ZrMoCS [P$\bar{6}$m2, No. 187], P$\bar{6}$m2 ordering, 0% unlike pairs / PET-MAD-S 1.6 (machine-learned potential) / relative energy vs. the P$\bar{6}$m2 ordering with 100% heteroatomic pairs: -9.901 meV atom⁻¹